Computed values

With HSE06, we obtain for Zn substituting for Hf near the a-HfO2/a-In3GaZn2O8 interface (at a depth of 0.9 Å in amorphous HfO2 from interface 2, 8-fold coordinated by O) (remark: one site in one model; a metastable level; this method missed its lab check; includes rebonding) an unrelaxed trap level (-1 → -2, initial-state geometry) above the valence band top of amorphous In3GaZn2O8 of 2.66 eV, an E(q = -2, geometry of q = -1) − E(q = -2, relaxed geometry) of 1.32 eV, an unrelaxed trap level (-2 → -1, initial-state geometry) above the valence band top of amorphous In3GaZn2O8 of 0.36 eV, an E(q = -1, geometry of q = -2) − E(q = -1, relaxed geometry) of 0.99 eV and a 1D configuration coordinate offset ΔQ, charge states -1/-2 of 5.9 amu^½ Å.